DFT results

B2 NiAl (Pm-3m), point defect Be_Ni, 1 in 16
functional: HSE
electronic DOS in a window of about ±0.4 eV centered on the Fermi energy: 0.283 states/eV per atom

ZrCuSn (Pnma)
functional: optB86b-vdW
remark: doubtful: it includes the strain energy of another functional's geometry
ΔEf: -0.4 eV per atom

LaRh2GaGe (I4mm), Cu substituting for Ga, 1 in 5
functional: r²SCAN
electronic DOS in a window of about ±0.4 eV centered on the Fermi energy: 0.488 states/eV per atom

tetragonal Ta4FeP (P4/mcc)
functional: PBEsol+DMFT
max. long-lived d moment (PM state): 0.174 Bohr magnetons
largest instantaneous d-shell magnetic moment: 1.733 Bohr magnetons

monoclinic Sb3Te2Se2 (010) (C2/m), 10.7 Å film
functional: GGA-PBEsol
electronic DOS in a window of about ±0.2 eV centered on the Fermi energy: 0.297 states/eV per atom

alpha-TiAu, point defect Sc_Au, 1 in 16
functional: HSE
energy of substitution: 1.1 eV

Sn6SSe5 (C2/m), (010) surface, 6.3 Å film
functional: LDA
remark: doubtful: it includes the strain energy of another functional's geometry
γ_surf: 0.6 J/m^2

tetragonal Ti2RhSi2 (P4/mbm), neutral point defect Si_Rh, 30-atom cell, from the pure elements
functional: LDA
remark: doubtful: it includes the strain energy of another functional's geometry
formation enthalpy: 2.4 eV

tetragonal NiAl4 (I4/mmm), neutral point defect Ni_Al (13-fold site), 45-atom cell, Al-rich
functional: LDA
remark: doubtful: it includes the strain energy of another functional's geometry
formation enthalpy: 1.0 eV

tetragonal AgCd2InS4 (I-42m), point defect Ti_In, 1 in 5
functional: GGA-PBEsol
energy of substitution: -1.1 eV

hexagonal Sc2ZrO (10-10) (P6_3/mmc), 10.9 Å film
functional: r2SCAN+D3(BJ)
electronic DOS in a window of about ±0.2 eV centered on the Fermi energy: 0.968 states/eV per atom

monoclinic InWO4F (C2/m), point defect P_O (site 1 of 3), 1 in 16
functional: GGA-PBEsol
theoretical occupied-unoccupied gap: 0.721 eV